Calculated properties

rev-vdW-DF2 run on SnMo2Se8 (P-3m1) finished: energy of formation = 0.0 eV/atom
AM05 run on tetragonal Li2CdSiTe4 (No. 121) finished: energy of formation = -0.5 eV/atom
DFT (PBEsol) run on monoclinic RbAsH4 (No. 5) finished: energy of formation = 0.0 eV/atom
SevenNet-0 (machine-learned potential) run on rhombohedral KB2BiO6 (No. 148) finished: bulk modulus = 39 GPa
DFT (PBEsol) run on trigonal BiCoRbCl6 (No. 149), spins alternating (0001) planes finished: largest spin moment on one atom = 2.436 μB, energy relative to the ferromagnetic start = 0.25 meV per Co atom
DFT-LDA run on tetragonal CoPd2Ni (No. 139) finished: density of states within about 0.2 eV of the Fermi level = 1.236 states/eV per atom, mean Fermi velocity = 2.787 10⁵ m/s, spin polarisation near the Fermi level = -67.05 %, shear modulus (Hill average) = 102.6 GPa, Young's modulus (Hill average) = 268.6 GPa, elastic constant C11 = 325.1 GPa
DFT (PBEsol) run on cubic ZnCoIrTa (No. 216) finished: lowest optical phonon at the zone centre (negative if imaginary) = 167.7 cm⁻¹
r2SCAN meta-GGA run on orthorhombic WV2C2 (No. 36) finished: density of states within about 0.2 eV of the Fermi level = 0.526 states/eV per atom
DFT (PBEsol) run on PbMgSe2 (P4/mmm) finished: density of states within about 0.2 eV of the Fermi level = 0.391 states/eV per atom
rVV10+SOC run on YSi2 (C2/c), on the lattice of NpSi2 finished: density of states within about 0.4 eV of the Fermi level = 0.433 states/eV per atom
PET-MAD-S 1.6 (machine-learned potential) run on TiPtSi2 (Pmmm) (remark: doubtful: it relaxed to a cell whose proportions differ from the given one's by over 8%) finished: energy of formation = -0.6 eV/atom
DFT-LDA run on Bi2S2ICl (P3m1), on the lattice of Bi2Se2ICl finished: calculated band gap = 0.7 eV
PET-OMat-S (machine-learned potential) run on CaNb2In4 (I4/mmm) finished: volume = 23 Å³/atom
r2SCAN meta-GGA run on monoclinic Al6CuRu2 (No. 12), at 5 GPa finished: density of states within about 0.2 eV of the Fermi level = 0.182 states/eV per atom
MACE-MPA-0 (machine-learned potential) run on Zn3BeN2O (P4/mmm) finished: lowest optical phonon at the zone centre (negative if imaginary) = 94.08 cm⁻¹
r2SCAN meta-GGA run on tetragonal Al4CuIr3La2 (No. 115) finished: bulk modulus = 124 GPa
r2SCAN meta-GGA run on cubic Mn6LuSe8 (No. 225) (remark: not the ground state) finished: density of states within about 0.4 eV of the Fermi level = 0.234 states/eV per atom, spin polarisation near the Fermi level = 36.45 %, shear modulus (Hill average) = 9.10 GPa, Young's modulus (Hill average) = 25.58 GPa, elastic constant C11 = 62.87 GPa, elastic constant C12 = 36.21 GPa
DSH run on tetragonal AlLiO2 (No. 122) finished: calculated band gap = 9.1 eV
DFT (PBEsol) run on tetragonal In9LaCa2 (No. 139), I4/mmm order with 67% unlike pairs finished: volume = 25 Å³/atom
DFT-LDA run on tetragonal Ga5RuU (No. 123) finished: net moment = 0.0 μB/atom
r2SCAN+D3(BJ) run on TaPtTe4 (P2/m) finished: density = 8.921 g/cm³, mean distance to the nearest neighbour = 2.730 Å, lattice constant a = 6.158 Å, lattice constant b = 3.878 Å, lattice constant c = 6.909 Å, β of the conventional cell = 90.70 °
r2SCAN meta-GGA run on tetragonal Co3Ti5 (No. 123), at 6 GPa finished: change in volume = -3.834 %
PET-OMat-S (machine-learned potential) run on orthorhombic FeK2O4 (No. 63) (remark: without LO-TO splitting) finished: top optical phonon = 841 cm-1
r2SCAN meta-GGA run on hexagonal Mn7Pt (No. 187), on the lattice of PtNi7 (remark: doubtful) finished: density of states within about 0.2 eV of the Fermi level = 1.019 states/eV per atom, spin polarisation near the Fermi level = 2.98 %, largest spin moment on one atom = 2.938 μB
mTASK run on triclinic C14H12CoN2O10 (No. 2) finished: net moment = 0.1 μB/atom
r2SCAN meta-GGA run on orthorhombic GaNiF5 (No. 71), on the lattice of ZnGaF5 (remark: doubtful) finished: calculated band gap = 2.4 eV
r2SCAN meta-GGA run on orthorhombic Hg3GeS2Se2 (No. 65), on the lattice of Pb3GeS2Se2 finished: reflectance at 589 nm = 51.82 %, refractive index at 589 nm = 3.404, extinction coefficient at 589 nm = 2.978, refractive index at 193 nm = 1.135, extinction coefficient at 193 nm = 1.129
PET-OMAD-S (machine-learned potential) run on tetragonal ZnAu3Y4 (No. 123), -2% biaxial strain in the (001) plane finished: energy relative to the unstrained cell = 6.396 meV/atom, mean in-plane stress, positive in tension = -2.289 GPa
r2SCAN meta-GGA run on rhombohedral OsSrF6 (No. 166) finished: calculated band gap = 0.6 eV
G0W0+BSE run on pyrite-type GeN2 (No. 205), -0.5% biaxial strain in the (001) plane finished: binding energy of the lowest direct exciton = 0.286 eV, refractive index at 589 nm with excitons = 2.596
r2SCAN meta-GGA run on orthorhombic Ti4MgCaO10 (No. 38) finished: density = 3.106 g/cm³, mean distance to the nearest neighbour = 1.839 Å, lattice constant a = 11.43 Å, lattice constant b = 3.729 Å, lattice constant c = 10.43 Å, mean distance from the Ti site to its first shell of neighbours = 1.672 Å
LDA+U run on cubic SnHf3 (No. 221) finished: volume = 20 Å³/atom